crystal & case & theory & remark & result \\
\hline
ligand loss from Ta(N(CH₃)₂)5* to give Ta(N(CH₃)₂)4* and N(CH₃)₂* on silicon-terminated TaSi₂(101̄2) & - & rev-vdW-DF2 & this method puts whole depositions too far uphill & ΔrE for separately adsorbed species -2.06 eV \\
Si₀.₅Ge₀.₅(001)-2×1 with co-adsorbed H on surrounding sites & reaction Cl* + H* → HCl(g) (recombinative desorption) at the two atoms of one dimer (Si-Cl and Si-H), 2.46 nm² cell & rev-vdW-DF2//r2SCAN+rVV10 & not checked against measurements; one random arrangement of the alloy & ΔE to the non-interacting products (reaction energy) 2.72 eV \\
hydroxylated anatase TiO2(001), with 4.7 terminal OH per nm² & etch step *Ti + *OH + HF(g) + H2O(g) → *Ti-F + H2O(g) + H2O(g) (HF turning OH into H2O, with H2O as the proton's relay), 1.28 nm² cell & rev-vdW-DF2//r2SCAN+rVV10 & not checked against measurements; other bonds change too & reaction energy ΔE = E(separated products) − E(separated reactants) -0.39 eV; ΔE from separated reactants to adsorbed products, prior to desorption -1.29 eV; total desorption energy of both gaseous products 0.90 eV \\
N(CH₃)₃* → CH₃N(CH₂)CH₃* + H* on the Al-terminated Al₃Ta(110) surface & - & optB88-vdW//rev-vdW-DF2 & not checked against measurements & ΔrE for separately adsorbed species 0.28 eV \\
OH-terminated a-MoO₃ (4.1 OH/nm²) as a model for molybdenum native oxide & reaction [C4H9S]* + HfCl4 → Cl* + [C4H9S]HfCl3 at a full inhibitor layer of butanethiol (bound by BuSH + OH* → C4H9S* + H2O; 4.1 per nm²), 1.46 nm² cell & r2SCAN+rVV10 & not checked against measurements; one patch of a glass that a learned potential made; the separated products may be too high & net reaction energy with reactants and products at infinite separation 0.95 eV \\
reaction Cu(dmap)* + H* → Cu* + Hdmap* on Al-terminated θ-CuAl2(001) & Hdmap: 1-dimethylamino-2-propanol, dmap: 1-dimethylamino-2-propoxide & optB88-vdW//rev-vdW-DF2 & this method puts whole depositions too far uphill; the surface itself rearranges & ΔrE for separately adsorbed species 1.18 eV \\
dissociation of adsorbed CH₃N(CH)CH₂ into adsorbed CH₃N(C)CH₂ and an adsorbed H atom on Ni-terminated δ-Ni₂Si(100) (axes b < a < c) & - & r2SCAN+rVV10//rev-vdW-DF2 & not checked against measurements & ΔrE for separately adsorbed species 0.64 eV \\
adsorbed H₂O + adsorbed I → adsorbed HI + adsorbed OH on Si-terminated CoSi₂(111) & - & rev-vdW-DF2 & not checked against measurements & ΔrE for separately adsorbed species 0.74 eV \\